Computed values

DFT-r2SCAN gives Au4YCa3 (Im-3m, #229) a density of states at the Fermi energy including spin-orbit interaction of 0.60 per eV per atom.